{"compound": "kesterite-type Cu2ZnGeS4", "system": "Rh incorporated on the Cu sublattice (site 1 of 2), 1-in-10 replacement", "method": "PBEsol", "net magnetic moment of the simulation cell (spin only) [μ_B]": 2, "highest spin moment of any atom [μ_B]": 0.867}
{"compound": "Mn2CoO6", "system": "Fe incorporated on the Mn sublattice in a sheet, 1-in-8 replacement", "method": "HSE06", "net magnetic moment of the simulation cell (spin only) [μ_B]": 27, "highest spin moment of any atom [μ_B]": 2.929}
{"compound": "ZrO2", "space_group": "#137", "system": "Cd incorporated on the Zr sublattice, 1-in-16 replacement", "method": "r2SCAN+D3(BJ)-ATM", "net magnetic moment of the simulation cell (spin only) [μ_B]": 2, "highest spin moment of any atom [μ_B]": 0.233}
{"compound": "ZnGeO3", "space_group": "#62", "system": "B incorporated on the Ge sublattice, 1-in-8 replacement", "method": "LDA", "net magnetic moment of the simulation cell (spin only) [μ_B]": 1, "highest spin moment of any atom [μ_B]": 0.505}
{"compound": "Ca2Ga2O5", "space_group": "#46", "system": "Mn incorporated on the Ca sublattice, 1-in-8 replacement", "method": "r2SCAN+rVV10", "net magnetic moment of the simulation cell (spin only) [μ_B]": 5, "highest spin moment of any atom [μ_B]": 4.358}
{"compound": "RbC2N2I3", "space_group": "Pmmn", "system": "neutral N vacancy, 32-atom cell", "method": "mBEEF", "net magnetic moment of the simulation cell (spin only) [μ_B]": 1}
{"compound": "pseudo-hollandite TlCr5S8", "system": "neutral Cr vacancy (site 3 of 3), 28 atoms per supercell", "method": "r²SCAN", "remark": "not the ground state", "net magnetic moment of the simulation cell (spin only) [μ_B]": 24, "highest spin moment of any atom [μ_B]": 2.841}
{"compound": "InGaSeTe", "space_group": "#186", "system": "Pb incorporated on the In sublattice, 1-in-8 replacement", "method": "r2SCAN+D3(BJ)", "remark": "doubtful: the moment doesn't fit the electron count, so bands are partly filled on this k-mesh", "net magnetic moment of the simulation cell (spin only) [μ_B]": 0.556, "highest spin moment of any atom [μ_B]": 0.100}
{"compound": "K5CuSb2", "space_group": "#166", "system": "Ni incorporated on the Cu sublattice, 1-in-4 replacement", "method": "r²SCAN", "net magnetic moment of the simulation cell (spin only) [μ_B]": 1, "highest spin moment of any atom [μ_B]": 0.749}
{"compound": "Zr3VN4", "space_group": "#166", "system": "Bi incorporated on the vanadium sublattice, 1-in-4 replacement", "method": "HSE06", "net magnetic moment of the simulation cell (spin only) [μ_B]": 7.324, "highest spin moment of any atom [μ_B]": 2.070}
{"compound": "Hf5S6Se2Te2", "space_group": "Cm", "system": "V substituting for Hf (next to 4 S, 1 Se and 1 Te), 1 in 10", "method": "r2SCAN+D3(BJ)", "remark": "doubtful: the moment doesn't fit the electron count, so bands are partly filled on this k-mesh", "net magnetic moment of the simulation cell (spin only) [μ_B]": 1.994, "highest spin moment of any atom [μ_B]": 1.784}
{"compound": "LuSi2NbO8", "space_group": "#82", "system": "Al incorporated on the Si sublattice (site 2 of 2), 1-in-8 replacement", "method": "r2SCAN+D3(BJ)", "net magnetic moment of the simulation cell (spin only) [μ_B]": 0.992, "highest spin moment of any atom [μ_B]": 0.078}
{"compound": "Rb2PbTe2", "space_group": "Ibam", "system": "neutral Rb vacancy, 30-atom cell", "method": "SCAN+rVV10", "net magnetic moment of the simulation cell (spin only) [μ_B]": 1, "highest spin moment of any atom [μ_B]": 0.102}
{"compound": "CdZrF6", "space_group": "#225", "system": "neutral native F interstitial, 32 atoms per supercell", "method": "vdW-DF", "net magnetic moment of the simulation cell (spin only) [μ_B]": 1, "highest spin moment of any atom [μ_B]": 0.828}
{"compound": "CsTaP2O8", "space_group": "#12", "system": "Ge incorporated on the P sublattice, 1-in-6 replacement", "method": "PBEsol", "net magnetic moment of the simulation cell (spin only) [μ_B]": 1, "highest spin moment of any atom [μ_B]": 0.341}
{"compound": "Na2LiIrCl6", "space_group": "#146", "system": "neutral Cl vacancy (site 1 of 2), 40 atoms per supercell", "method": "PBEsol", "net magnetic moment of the simulation cell (spin only) [μ_B]": 1, "highest spin moment of any atom [μ_B]": 0.528}
{"compound": "AlPSiS", "system": "neutral Si-on-Al antisite in a sheet, 48 atoms per supercell", "method": "GAM", "remark": "doubtful", "net magnetic moment of the simulation cell (spin only) [μ_B]": 0.395, "highest spin moment of any atom [μ_B]": 0.010}
{"compound": "GaAlNSb", "space_group": "#9", "system": "neutral Sb vacancy, 40 atoms per supercell", "method": "AK13", "net magnetic moment of the simulation cell (spin only) [μ_B]": 1, "highest spin moment of any atom [μ_B]": 0.204}
{"compound": "KLaSiSe4", "space_group": "#4", "system": "Bi incorporated on the Si sublattice, 1-in-4 replacement", "method": "PBEsol", "net magnetic moment of the simulation cell (spin only) [μ_B]": 1, "highest spin moment of any atom [μ_B]": 0.213}
{"compound": "Sc2TiVO6", "space_group": "R3", "system": "Hf substituting for Sc (site 2 of 2), 25% Hf", "method": "PBEsol", "remark": "not the ground state", "net magnetic moment of the simulation cell (spin only) [μ_B]": 5, "highest spin moment of any atom [μ_B]": 1.863}
{"compound": "Cs2LuAgBr6", "space_group": "#225", "system": "neutral Cs vacancy, 30 atoms per supercell", "method": "r²SCAN", "net magnetic moment of the simulation cell (spin only) [μ_B]": 1, "highest spin moment of any atom [μ_B]": 0.105}
{"compound": "tetragonal SrHfO3", "space_group": "I4/mcm", "system": "Ir substituting for Sr, 1 in 6", "method": "vdW-DF-C09", "net magnetic moment of the simulation cell (spin only) [μ_B]": 3, "highest spin moment of any atom [μ_B]": 2.256}
{"compound": "InSnBr3", "space_group": "#161", "system": "Mn incorporated on the In sublattice, 1-in-6 replacement", "method": "r²SCAN", "net magnetic moment of the simulation cell (spin only) [μ_B]": 4.002, "highest spin moment of any atom [μ_B]": 4.464}
{"compound": "Al2WO6", "space_group": "#162", "system": "neutral Al vacancy, 27 atoms per supercell", "method": "TM", "net magnetic moment of the simulation cell (spin only) [μ_B]": 2.97, "highest spin moment of any atom [μ_B]": 0.332}
{"compound": "ordered AlP0.25As0.75", "space_group": "#121", "system": "Ge incorporated on the P sublattice, 1-in-5 replacement", "method": "r²SCAN", "remark": "doubtful: the moment doesn't fit the electron count, so bands are partly filled on this k-mesh", "net magnetic moment of the simulation cell (spin only) [μ_B]": 0.750, "highest spin moment of any atom [μ_B]": 0.105}
{"compound": "Cd5ZnSe5Te", "space_group": "#25", "system": "In incorporated on the Cd sublattice (site 5 of 5), 1-in-10 replacement", "method": "optB86b-vdW", "remark": "doubtful", "net magnetic moment of the simulation cell (spin only) [μ_B]": 0.066, "highest spin moment of any atom [μ_B]": 0.014}
{"compound": "TlAu3O6", "space_group": "#12", "system": "Pb incorporated on the Au sublattice (site 2 of 2), 1-in-9 replacement", "method": "WC", "net magnetic moment of the simulation cell (spin only) [μ_B]": 0.974, "highest spin moment of any atom [μ_B]": 0.132}
{"compound": "rutile GeO2", "space_group": "#136", "system": "Nb incorporated on the Ge sublattice, 1-in-16 replacement", "method": "PBEsol", "net magnetic moment of the simulation cell (spin only) [μ_B]": 0.926, "highest spin moment of any atom [μ_B]": 0.453}
{"compound": "zinc-blende ZnTe", "system": "Re incorporated on the Zn sublattice, 1-in-16 replacement", "method": "OFR2", "net magnetic moment of the simulation cell (spin only) [μ_B]": 0.999, "highest spin moment of any atom [μ_B]": 0.633}
{"compound": "Ag3PSe4", "space_group": "#31", "system": "Bi incorporated on the Se sublattice (site 1 of 3), 1-in-16 replacement", "method": "PBEsol", "remark": "doubtful: the moment doesn't fit the electron count, so bands are partly filled on this k-mesh", "net magnetic moment of the simulation cell (spin only) [μ_B]": 0.851, "highest spin moment of any atom [μ_B]": 0.169}
{"compound": "BaIrPdO6", "space_group": "#149", "system": "neutral H interstitial defect, 27 atoms per supercell", "method": "r2SCAN-L", "net magnetic moment of the simulation cell (spin only) [μ_B]": 8, "highest spin moment of any atom [μ_B]": 1.294}
{"compound": "ordered In0.2Ga0.8N", "space_group": "#44", "system": "C incorporated on the N sublattice (next to 2 Ga and 2 In), 1-in-15 replacement", "method": "r²SCAN", "net magnetic moment of the simulation cell (spin only) [μ_B]": 1, "highest spin moment of any atom [μ_B]": 0.420}